{"compound": "Cs4BaSr3As4O12", "space_group": "P1", "method": "DFT (r2SCAN)", "enthalpy of formation [eV atom⁻¹]": -2.2}
{"compound": "NaSiB6", "space_group": "Cmce", "method": "r2SCAN+rVV10", "magnetization M [Bohr magnetons per atom]": 0.0}
{"compound": "MgCd2ZnO4(001) surface", "space_group": "#74", "method": "DFT (r2SCAN)", "E_surf [J/m^2]": 0.8}
{"compound": "BaMg3AgIn", "space_group": "#187", "system": "spin-orbit: if heavy", "method": "DFT (r2SCAN)", "r2SCAN resistivity of a square wire of width 8 nm at 300 K, including any spin-orbit correction [μΩ-cm]": 27.7}